First-principles data

crystal & method & remark & SD over sites of the lowest one-hop vacancy diffusion barrier, charge state +2 [eV] \\
\hline
O vacancy in low-density a-InGaZnO₄ (density 4.75 g/cm³) & DD-PBE0 & a learned potential made the glass; not checked against measurements & 0.36 \\